Calculated properties

- clean copper (111) versus OH-terminated amorphous SiO2 (4.1 OH/nm²), initial uptake of TaCl5 after the inhibitor (dimethylamino)trimethylsilane (100 Pa; a full layer wherever it stays), 10 Pa precursor partial pressure: transition-state theory on rev-vdW-DF2//r2SCAN+rVV10 (no better than guessing on published processes) (remark: this method missed its lab check on sticking probabilities; first steps on ideal surfaces, not a film's selectivity; one patch of a glass that a learned potential made; the limits are for a further step that takes 1 s or no time; the slab has a lower form; this approach missed its lab check on selectivity) log10 uptake-rate ratio, Cu(111) over SiO2, at 250 °C (lower bound) 9.9, upper estimate of log10 of the uptake rate on Cu(111) relative to SiO2 at 250 °C 15.0